Computed values

formula, space group, system, theory, "energy cost of the most favorable two-atom site exchange from a machine learning interatomic potential, in cells relaxed by that potential and not by DFT [eV]", "MLIP energy of the most stable alternative ordering relative to the crystal (smallest cells, or any cell if clearly below the crystal, relaxed with the MLIP but not DFT) [meV atom⁻¹]"
rhombohedral ScTi₂B₄C, No. 166, pair: Sc Ti, a learned potential, 0.41, 29
Ba3LaLu2ScO9, R3, pair: Lu Sc, a learned potential, -0.17, -6
tetragonal In₂PS, No. 123, pair: P S, a learned potential, -0.04, -7
2H-AuAlO₂, -, pair: Al Au, a learned potential, 7.81, 478
Co4Ni4Pd, I4/mmm, pair: Co Ni, a learned potential, 0.06, 2